Calculated properties

Formula	Method	Remark	Result
Cd(0001) [P6$_3$/mmc]/LaBO$_3$(101) [Pnma] Schottky contact	r²SCAN+rVV10 with HSE06 band edges	this method failed a lab check: a barrier's change between two metals on one substrate	electron barrier height 2.81 eV; hole barrier height 3.93 eV
Co(0001) on Sc$_2$Si$_2$O$_7$(111)	r²SCAN+rVV10 with HSE06 band edges	-	electron barrier height 2.48 eV
ZrH$_2$(101) [I4/mmm]/CuPN$_2$(100) [I$\bar{4}$2d] Schottky contact, coincidence cell 2	r²SCAN+rVV10 with HSE06 band edges	this method failed a lab check: a barrier's change between two metals on one substrate	electron barrier height 2.10 eV; hole barrier height 1.19 eV
HfH$_2$(112) [I4/mmm]/HfSiO$_4$(110) [I4$_1$/amd] Schottky contact, coincidence cell 2	r²SCAN+rVV10 with HSE06 band edges	this method failed a lab check: a barrier's change between two metals on one substrate	electron barrier height 1.79 eV; hole barrier height 5.50 eV